Calculated properties

GGA-PBEsol run on Co2 Mn1(001) surface in Cmcm, #63, 9.7 Å thick (remark: doubtful) finished: surface energy per unit area = 3.13 J m⁻²
r²SCAN+rVV10 run on As2 C2 Nb3 Ti1(11-20) surface in P3m1, #156, 8.2 Å thick (remark: doubtful: it includes the strain energy of another functional's geometry) finished: surface energy per unit area = 2.66 J m⁻²
HSE run on Ca1 In2 Pt4 Y1(11-20) surface in P-6m2, #187, 9.1 Å thick (remark: doubtful: it includes the strain energy of another functional's geometry) finished: surface energy per unit area = 1.17 J m⁻²
GGA-PBEsol run on CdIn2GeAs4 in I-42m, (100) surface, 15.1 Å film finished: surface energy per unit area = 0.92 J m⁻²
r²SCAN+rVV10 run on gamma-MnO2(001) surface in C2/m, #12, 10.5 Å thick (remark: not the ground state) finished: surface energy per unit area = 1.20 J m⁻²
r²SCAN+rVV10 run on Fe1 Ir2 Ti3(101) surface in P4/mmm, #123, 5.6 Å thick finished: surface energy per unit area = 2.92 J m⁻²
PET-MAD-S 1.6 (machine-learned potential) run on Au3 Sn2 Sr1(110) surface in C2/m, #12, 9.2 Å thick finished: surface energy per unit area = 0.65 J m⁻²
WC run on Ta3Al2 in P4/mbm, (100) surface, 17.3 Å film (remark: doubtful: it includes the strain energy of another functional's geometry) finished: surface energy per unit area = 2.84 J m⁻²
SevenNet-0 (machine-learned potential) run on C1 Nb1 Ta1(11-20) surface in P3m1, #156, 7.8 Å thick finished: surface energy per unit area = 2.96 J m⁻²
optPBE-vdW run on TaCu5 in P4/mmm, (110) surface, 7.7 Å film (remark: doubtful: it includes the strain energy of another functional's geometry) finished: surface energy per unit area = 1.78 J m⁻²
HISS run on Mg6 Pd5 Sn1(010) surface in Immm, #71, 10.0 Å thick (remark: doubtful: it includes the strain energy of another functional's geometry) finished: surface energy per unit area = 1.12 J m⁻²
vdW-DF-cx run on Ti3Ir2NiGa3 in P-62m, (10-10) surface, 18.4 Å film (remark: doubtful: it includes the strain energy of another functional's geometry) finished: surface energy per unit area = 2.77 J m⁻²
r²SCAN run on La3 Ni4 Si2(010) surface in C2/m, #12, 8.0 Å thick finished: surface energy per unit area = 1.42 J m⁻²
PET-MAD-S 1.6 (machine-learned potential) run on Mg4 Pt1 Si2(11-20) surface in R-3m, #166, 4.4 Å thick finished: surface energy per unit area = 0.91 J m⁻²
r²SCAN run on CsPo in P63/mmc, (11-20) surface, 6.2 Å film finished: surface energy per unit area = 0.21 J m⁻²
HISS run on Mg1 Pt1 Sc1(001) surface in Pnma, #62, 4.1 Å thick (remark: doubtful: it includes the strain energy of another functional's geometry) finished: surface energy per unit area = 1.07 J m⁻²
GGA-PBEsol run on InAl4P3Sb2 in R3m, (11-20) surface, 4.1 Å film finished: surface energy per unit area = 0.55 J m⁻²
r²SCAN run on Hg3 Se4 Sn1(010) surface in Pmn21, #31, 15.0 Å thick finished: surface energy per unit area = 0.07 J m⁻²
LDA run on V7Si in I4/mmm, (100) surface, 4.2 Å film (remark: doubtful: it includes the strain energy of another functional's geometry) finished: surface energy per unit area = 2.70 J m⁻²
HSE run on Ag1 Cu2(110) surface in I4/mmm, #139, 9.6 Å thick (remark: doubtful: it includes the strain energy of another functional's geometry) finished: surface energy per unit area = 1.04 J m⁻²
r²SCAN+rVV10 run on Nb1 W1(010) surface in Cmmm, #65, 4.5 Å thick finished: surface energy per unit area = 3.03 J m⁻²
r²SCAN run on Hf1 Mg1 Sc2(110) surface in P4/mmm, #123, 9.0 Å thick finished: surface energy per unit area = 1.28 J m⁻²
AM05 run on Ni2Au3CuSn6 in P-31m, (11-20) surface, 7.2 Å film (remark: doubtful: it includes the strain energy of another functional's geometry) finished: surface energy per unit area = 1.06 J m⁻²
rev-vdW-DF2 run on Se5 Te1(100) surface in C2, #5, 15.8 Å thick (remark: doubtful: it includes the strain energy of another functional's geometry) finished: surface energy per unit area = 0.48 J m⁻²
GGA-PBEsol run on TiFePt2 in I4/mmm, (100) surface, 5.8 Å film (remark: doubtful) finished: surface energy per unit area = 2.68 J m⁻²
rMS-RPBEl run on Al2 B1 Ir6(111) surface in Fm-3m, #225, 4.5 Å thick (remark: doubtful: it includes the strain energy of another functional's geometry) finished: surface energy per unit area = 2.49 J m⁻²
vdW-DF3-opt2 run on Rh1 Ta1 Zr2(110) surface in P4/mmm, #123, 4.6 Å thick (remark: doubtful: it includes the strain energy of another functional's geometry) finished: surface energy per unit area = 1.90 J m⁻²
vdW-DF2 run on Y3Ru2Ni in P4/mmm, (101) surface, 9.6 Å film (remark: doubtful: it includes the strain energy of another functional's geometry) finished: surface energy per unit area = 1.78 J m⁻²
r²SCAN run on RhCo2 in P4/nmm, (100) surface, 10.3 Å film (remark: doubtful: it includes the strain energy of another functional's geometry) finished: surface energy per unit area = 2.39 J m⁻²
r²SCAN+SOC run on La6PS5 in C2/m, (010) surface, 12.4 Å film (remark: doubtful: it includes the strain energy of another functional's geometry) finished: surface energy per unit area = 1.01 J m⁻²
HSE run on Mg3 Sc3 Y1(0001) surface in P63/m, #176, 13.1 Å thick (remark: doubtful: it includes the strain energy of another functional's geometry) finished: surface energy per unit area = 1.07 J m⁻²
BEEF-vdW run on Al3 Pd1(100) surface in Pnma, #62, 10.1 Å thick (remark: doubtful: it includes the strain energy of another functional's geometry) finished: surface energy per unit area = 1.36 J m⁻²